Calculated properties

- rock-salt EuS, +0.8% uniaxial strain along [111]: GGA-PBEsol (remark: doubtful) density of electronic states g(E) within roughly 0.2 eV on either side of the Fermi level 0.706 states/eV per atom, degree of spin polarisation around E_F 82.42 %
- TaW (space group Cmmm, no. 65), -1.5% uniaxial strain along [010]: r2SCAN meta-GGA density of electronic states g(E) within roughly 0.2 eV on either side of the Fermi level 0.768 states/eV per atom, mean carrier speed at the Fermi energy 6.272 10⁵ m/s, energy difference ΔE with respect to the unstrained lattice 1.936 meV/atom, axial stress under uniaxial loading (tensile positive) -2.580 GPa
- Zr3VC4 (space group Pm-3m, no. 221), +2% biaxial strain in the (110) plane: GGA-PBE density of electronic states g(E) within roughly 0.2 eV on either side of the Fermi level 0.368 states/eV per atom
- WS3 (space group Pm-3m, no. 221): GGA-PBE density of electronic states g(E) within roughly 0.2 eV on either side of the Fermi level 0.643 states/eV per atom
- Mo2Co2Ni (space group I4/mmm, no. 139), +2.25% biaxial strain in the (110) plane: GGA-PBEsol density of electronic states g(E) within roughly 0.2 eV on either side of the Fermi level 1.153 states/eV per atom, degree of spin polarisation around E_F -54.35 %, maximum spin magnetic moment on a single atom 1.136 μ_B, energy difference ΔE with respect to the unstrained lattice 5.810 meV/atom, direction-averaged in-plane stress σ_ip (positive for tension) 3.014 GPa
- CoFe (space group R-3m), on the lattice of PtFe: revPBE density of electronic states g(E) within roughly 0.2 eV on either side of the Fermi level 1.156 states/eV per atom, mean carrier speed at the Fermi energy 2.677 10⁵ m/s, degree of spin polarisation around E_F -72.12 %, maximum spin magnetic moment on a single atom 2.856 μ_B; vs experiment: unstrained CoFe (Pm-3m): ordered moment 2.8 μB (for Fe, ordered alloy, approximate, neutron diffraction and magnetization)
- SiC (space group P63/mmc): r2SCAN meta-GGA density of electronic states g(E) within roughly 0.2 eV on either side of the Fermi level 0.080 states/eV per atom, energy difference ΔE with respect to the P63mc phase 864.5 meV/atom
- CrFeB2 (space group Pmc2_1, no. 26): GGA-PBE density of electronic states g(E) within roughly 0.2 eV on either side of the Fermi level 0.707 states/eV per atom, degree of spin polarisation around E_F -3.38 %, maximum spin magnetic moment on a single atom 1.605 μ_B
- NbSSe (space group R3m, no. 160): GFN1-xTB (tight binding) density of electronic states g(E) within roughly 0.2 eV on either side of the Fermi level 1.432 states/eV per atom, mean carrier speed at the Fermi energy 1.225 10⁵ m/s
- rutile NbO2 (space group P4_2/mnm, no. 136): DFT-LDA density of electronic states g(E) within roughly 0.2 eV on either side of the Fermi level 0.505 states/eV per atom, G_VRH 96.30 GPa, Hill Young's modulus E_H 258.1 GPa, elastic constant C11 349.4 GPa, elastic constant C12 275.0 GPa, elastic constant C13 204.5 GPa; vs experiment: NbO2 (tetragonal, I41/a): shear modulus 97.7 GPa (298 K, Hill average from single-crystal constants, ultrasonic pulse)
- BaSrFeBiSe6 (space group F-43m, no. 216): GGA-PBEsol density of electronic states g(E) within roughly 0.2 eV on either side of the Fermi level 0.856 states/eV per atom, degree of spin polarisation around E_F -17.37 %, maximum spin magnetic moment on a single atom 2.541 μ_B
- ordered PtS0.5Te0.5, 2D sheet, +0.5% uniaxial strain along a shortest lattice vector: WC density of electronic states g(E) within roughly 0.2 eV on either side of the Fermi level 0.557 states/eV per atom
- HfN (space group Fm-3m, no. 225), on the lattice of TiN: GGA-PBE density of electronic states g(E) within roughly 0.2 eV on either side of the Fermi level 0.248 states/eV per atom, mean carrier speed at the Fermi energy 12.67 10⁵ m/s, G_VRH 254.9 GPa, Hill Young's modulus E_H 663.3 GPa, elastic constant C11 1250 GPa, elastic constant C12 207.7 GPa; vs experiment: unstrained HfN (NaCl type, Fm-3m): Young's modulus 464 GPa; unstrained HfN (cubic, Fm-3m): shear modulus 202 GPa
- LiVNBr (space group P-6m2, no. 187), at 4 GPa: vdW-DF-cx density of electronic states g(E) within roughly 0.2 eV on either side of the Fermi level 0.489 states/eV per atom, degree of spin polarisation around E_F -11.36 %, maximum spin magnetic moment on a single atom 0.676 μ_B
- TiNbVSi6 (space group P2, no. 3): GGA-PBE density of electronic states g(E) within roughly 0.2 eV on either side of the Fermi level 0.304 states/eV per atom
- 1T-TaS2 (space group P-3m1, no. 164): PBE+D3(BJ) density of electronic states g(E) within roughly 0.2 eV on either side of the Fermi level 0.474 states/eV per atom, mean carrier speed at the Fermi energy 5.484 10⁵ m/s, G_VRH 40.10 GPa, Hill Young's modulus E_H 95.33 GPa, elastic constant C11 182.3 GPa, elastic constant C12 30.05 GPa
- YCl, 2D sheet: DFT-LDA density of electronic states g(E) within roughly 0.2 eV on either side of the Fermi level 1.549 states/eV per atom
- ScVGe4 (space group F222, no. 22), +1% biaxial strain in the (010) plane, other dimensions held: GGA-PBE density of electronic states g(E) within roughly 0.2 eV on either side of the Fermi level 0.469 states/eV per atom, energy difference ΔE with respect to the unstrained lattice 2.785 meV/atom, direction-averaged in-plane stress σ_ip (positive for tension) 2.846 GPa
- Zr3Ta3Ga4 (space group Amm2, no. 38), +1.6% biaxial strain in the (001) plane, other dimensions held: GGA-PBE density of electronic states g(E) within roughly 0.2 eV on either side of the Fermi level 0.769 states/eV per atom, energy difference ΔE with respect to the unstrained lattice 9.163 meV/atom, direction-averaged in-plane stress σ_ip (positive for tension) 4.978 GPa
- CdB2CGe (space group Ima2, no. 46), at 9 GPa: vdW-DF-cx density of electronic states g(E) within roughly 0.2 eV on either side of the Fermi level 0.201 states/eV per atom
- Ru2TaSn (space group Fm-3m), on the lattice of Ru2FeSn: GGA-PBEsol density of electronic states g(E) within roughly 0.2 eV on either side of the Fermi level 0.994 states/eV per atom, mean carrier speed at the Fermi energy 2.514 10⁵ m/s, elastic constant C11 298.8 GPa, elastic constant C12 373.8 GPa, elastic constant C44 122.7 GPa
- body-centered cubic Rb: GGA-PBEsol density of electronic states g(E) within roughly 0.2 eV on either side of the Fermi level 0.891 states/eV per atom, mean carrier speed at the Fermi energy 7.308 10⁵ m/s
- PtCuOSe (space group R3m, no. 160): AM05 density of electronic states g(E) within roughly 0.2 eV on either side of the Fermi level 0.620 states/eV per atom
- NaAu2 (space group Fd-3m, no. 227): DFT-LDA density of electronic states g(E) within roughly 0.2 eV on either side of the Fermi level 0.215 states/eV per atom, G_VRH 35.42 GPa, Hill Young's modulus E_H 94.57 GPa, elastic constant C11 128.5 GPa, elastic constant C12 78.94 GPa, elastic constant C44 45.03 GPa
- TaW2 (space group Fmmm): GGA-PBEsol density of electronic states g(E) within roughly 0.2 eV on either side of the Fermi level 0.442 states/eV per atom, mean carrier speed at the Fermi energy 7.942 10⁵ m/s
- Pb2RuNbO6 (space group I4/m, no. 87): DFT-LDA density of electronic states g(E) within roughly 0.2 eV on either side of the Fermi level 0.385 states/eV per atom, degree of spin polarisation around E_F -59.68 %, maximum spin magnetic moment on a single atom 0.747 μ_B
- CuSe (space group P4/nmm, no. 129), +1.6% biaxial strain in the (001) plane: DFT-LDA density of electronic states g(E) within roughly 0.2 eV on either side of the Fermi level 0.670 states/eV per atom, energy difference ΔE with respect to the unstrained lattice 2.565 meV/atom, direction-averaged in-plane stress σ_ip (positive for tension) 1.473 GPa
- RuCo (space group P3m1, no. 156): PW91 density of electronic states g(E) within roughly 0.2 eV on either side of the Fermi level 1.018 states/eV per atom, degree of spin polarisation around E_F -11.35 %, maximum spin magnetic moment on a single atom 1.451 μ_B
- SnH (space group P4_2/mmc, no. 131): WC density of electronic states g(E) within roughly 0.2 eV on either side of the Fermi level 0.285 states/eV per atom, mean carrier speed at the Fermi energy 9.707 10⁵ m/s
- NaLaPb2O6 (space group P4/mmm, no. 123): WC (remark: doubtful) density of electronic states g(E) within roughly 0.2 eV on either side of the Fermi level 0.054 states/eV per atom
- ZrTaSiGe (space group Pmm2, no. 25): LDA (VWN) density of electronic states g(E) within roughly 0.2 eV on either side of the Fermi level 0.444 states/eV per atom
- W2CoB2 (space group Immm), -1% uniaxial strain along [100]: GGA-PBE density of electronic states g(E) within roughly 0.2 eV on either side of the Fermi level 0.476 states/eV per atom